DFT results

BEEF-vdW run on In₂Al₄PSb₅ (P3m1) finished: enthalpy of formation = -0.11 eV atom⁻¹
DFT (LDA) run on Ru₂VO₆ (P4₂/mnm), constrained to the Ta₂VO₆ lattice finished: DOS within ~0.4 eV of EF = 0.868 states/eV per atom
WC run on L12 TiCo₃ (Pm3̄m), -3% equibiaxial strain in (110) finished: DOS within ~0.2 eV of EF = 1.328 states/eV per atom, Fermi velocity averaged over the Fermi surface = 2.424 10⁵ m/s, maximum site-projected spin moment = 0.000 μ_B
DFT-PBEsol run on FeAl (R3̄m) (remark: not the ground state) finished: ρ_calc = 5.446 g cm⁻³, mean nearest-neighbour distance = 2.558 Å, unit-cell parameter a = 2.673 Å, cell parameter along the c axis = 12.24 Å, minimum distance from Fe to any other atom = 2.558 Å; vs experimental value: FeAl (Pm-3m): density 5.56 g/cm³
SevenNet-l3i5 (machine-learned potential) run on Rh₂NiCu₂Al₅ (Cm) (remark: without LO-TO splitting) finished: top zone-centre optical mode = 400 cm^-1
DFT-r2SCAN run on Sn₃Ge₂Pb₇ (P3m1) finished: volume per atom = 37.0 Å³ per atom
WC run on CrCo₃Sb₄ (P3̄m1), magnetic ordering: UUD finished: DOS within ~0.4 eV of EF = 0.733 states/eV per atom, spin polarization around the Fermi energy = 0.20 %, maximum site-projected spin moment = 2.695 μ_B, ΔE relative to the FM-initialised state = 114.2 meV per Cr atom
DFT-r2SCAN run on Cd₂SnSiAs₄ (C2) finished: volume per atom = 26.1 Å³ per atom